Calculated properties

CoSi2 [Fm-3m], Fe on Si's site / PBEsol (remark: not checked against measurements) / formation energy relative to the most stable Fe site in the extreme Co-rich limit, where a native defect has zero formation energy: 1.71 eV / formation energy relative to the most stable Fe site in the extreme Si-rich limit, where a native defect has zero formation energy: 2.35 eV / formation energy relative to the most stable Fe site, at the midpoint of the chemical potential range: 1.93 eV
AlNi [Pm-3m], iron at the nickel position / PBEsol (remark: not checked against measurements; it's magnetic in only some functionals) / formation energy relative to the most stable Fe site in the extreme Ni-rich limit, where a native defect has zero formation energy: 0.21 eV / formation energy relative to the most stable Fe site in the extreme Al-rich limit, where a native defect has zero formation energy: 0.00 eV / formation energy relative to the most stable Fe site, at the midpoint of the chemical potential range: 0.00 eV
CoSi [P2<sub>1</sub>3], iron at the cobalt position / r2SCAN (remark: not checked against measurements; it's magnetic in only some functionals) / formation energy relative to the most stable Fe site in the extreme Co-rich limit, where a native defect has zero formation energy: 0.83 eV / formation energy relative to the most stable Fe site in the extreme Si-rich limit, where a native defect has zero formation energy: 0.00 eV / formation energy relative to the most stable Fe site, at the midpoint of the chemical potential range: 0.00 eV
Si<sub>2</sub>Ti [Fddd], iron at the titanium position, lattice parameters ordered a < b < c / r2SCAN (remark: not checked against measurements; it's magnetic in only some functionals) / formation energy relative to the most stable Fe site in the extreme Ti-rich limit, where a native defect has zero formation energy: 1.31 eV / formation energy relative to the most stable Fe site in the extreme Si-rich limit, where a native defect has zero formation energy: 0.00 eV / formation energy relative to the most stable Fe site, at the midpoint of the chemical potential range: 0.00 eV